Within optB88-vdW, a neutral Si-on-Sn antisite in Ti4SnSiN2 (space group P-6m2) (32-atom cell, from the pure elements) (remark: doubtful: it includes the strain energy of another functional's geometry) is found to have a formation energy of -0.70 eV.
Within MACE-MPA-0 (machine-learned potential), a (0001)-oriented surface of hexagonal Gd2O3 (film thickness 17.5 Å) is found to have a surface energy of 0.79 J/m².
The (110) surface of YScIn2N4 (space group P4mm) (9.4 Å film) was studied in DFT-LDA (remark: doubtful: it includes the strain energy of another functional's geometry), where its surface energy equals 1.10 J/m².
A neutral indium vacancy (V_{In}) in Al2GaInP4 (space group P-4m2, tetragonal) (32-atom simulation cell) was studied in r2SCAN meta-GGA, where its mean outward shift of the defect site's first shell of neighbours equals -0.094 Å and its largest shift of a host atom equals 0.094 Å.
Within r2SCAN meta-GGA, InAl2GaMg2O8 (space group Cm, monoclinic) is found to have a formation energy of -2.74 eV per atom.
Within r²SCAN+D3(BJ)-ATM, Mg2GeO4 (space group Fddd) is found to have a formation energy of -2.47 eV per atom.
A (001)-oriented surface of RhLaSi (space group P213, cubic) (film thickness 12.7 Å) was studied in HSE12s+SOC, where its theoretical band gap equals 0.00 eV. Experiment gives bulk RhLaSi (cubic, P213) a band gap of 0 eV (a metal, no gap).
A substitutional antimony impurity at the tin site (Sb_{Sn}) in SnTi2 (space group Cmcm, orthorhombic) (1 out of 12) was studied in MS-PBEl, where its density of states within about 0.4 eV of the Fermi level equals 1.053 states/eV per atom.
Within r²SCAN+D4, a neutral lanthanum vacancy (V_{La}) (site 1 of 2) in La5BaS8 (space group I-4, tetragonal) (28-atom supercell, referenced to the pure elements) (remark: doubtful: the cell, or its vacuum, may be too small for this result) is found to have a formation energy of 4.68 eV.
Within r²SCAN+SOC, a (010)-oriented surface of LaRb2CsF6 (space group C2/m, monoclinic) (film thickness 7.0 Å) is found to have an ionization potential of 6.79 eV.
Within HISS, a (100)-oriented surface of Al2GaAsSb2 (space group I-4m2, tetragonal) (film thickness 6.4 Å) is found to have an ionization potential of 5.40 eV.
AgCuHgSnS4 (space group I-4) was studied in r²SCANh, where its theoretical widest gap near the Fermi level equals 0.702 eV and its theoretical gap between filled and empty levels equals 0.702 eV.
Zr2Sc2Se5S (space group Pm, monoclinic) was studied in DFT (PBEsol), where its longitudinal speed of sound in a polycrystal equals 4.317 km/s, its transverse speed of sound in a polycrystal equals 2.665 km/s and its elastic Debye temperature equals 308.5 K.
Within r2SCAN meta-GGA, a neutral arsenic vacancy (V_{As}) (site 1 of 2) in Y8GeAs4S3 (space group R-3m, rhombohedral) (32-atom simulation cell) is found to have a density of states within about 0.4 eV of the Fermi level of 0.286 states/eV per atom.
A (100)-oriented surface of AuCs3Ge4 (space group Pmmn, orthorhombic) (film thickness 17.8 Å) was studied in HISS, where its ionization potential equals 2.80 eV.
A neutral Sr vacancy (16-fold site) in SrPt3 (space group R-3m) (36-atom cell, Pt-rich) was studied in DFT (PBEsol), where its formation energy equals 0.72 eV.
TaAgSe2S (space group Cmc21, orthorhombic) was studied in PET-OMAD-S (machine-learned potential), where its bulk modulus equals 81 GPa.
A (100) slab of Au3Pd8 (approximately 8 Å thick, {510} in cubic notation, with silver replacing the outermost palladium) was studied in r2SCAN meta-GGA, where its work function equals 4.78 eV.
As substituting for Fe in FeB (space group Cmcm) (1 in 12) was studied in DFT (PBEsol), where its density of states within about 0.4 eV of the Fermi level equals 0.665 states/eV per atom, its spin polarisation near the Fermi level equals -25.11 %, its net spin moment of the cell equals 6.081 μB and its largest spin moment on one atom equals 0.866 μB.
Within DFT-LDA, a substitutional tungsten impurity at the hafnium site (W_{Hf}) in full-Heusler SnNi2Hf (space group Fm-3m, cubic) (1 out of 8) (remark: doubtful: it includes the strain energy of another functional's geometry) is found to have a substitution energy of 2.73 eV.
Within r²SCAN+rVV10, a substitutional cadmium impurity at the aluminum site (Cd_{Al}) in gamma-AlTi (space group P4/mmm, tetragonal) (1 out of 16) is found to have a density of states within about 0.4 eV of the Fermi level of 0.833 states/eV per atom.
Within DFT (PBEsol), Nb substituting for Ga in Ga2S2Te (space group I41md) (1 in 16) is found to have a net spin moment of the cell of 2 μB and a largest spin moment on one atom of 1.053 μB.
A substitutional antimony impurity at the arsenic site (Sb_{As}) in BiSr5As2 (space group Fmmm, orthorhombic) (1 out of 8) was studied in DFT (PBEsol), where its substitution energy equals 0.43 eV.
Within DFT (PBEsol), a neutral indium vacancy (V_{In}) in InSr2 (space group I4/mmm, tetragonal) (27-atom simulation cell, In-rich chemical potentials) is found to have a formation energy of 1.33 eV.